DFT results

bare Cu(111), surface Cu atom (bonded to 9 Cu, and to Si of the adsorbate; 0.1 Å above the adsorbate-free surface's top heavy atom; one of 3 alike) beside the adsorbed product of the step SiHMe3 → SiMe3* + H*, coverage 1.14 per nm² by r²SCAN on r²SCAN+rVV10 geometries (remark: the product may have lower forms) => Bader effective charge of copper in the ground state -0.01 e, QTAIM charge of Cu in the presence of the core hole, including the hole's charge 0.50 e, initial-state ΔBE(Cu 2p3/2) range across like atoms (max − min) 0.09 eV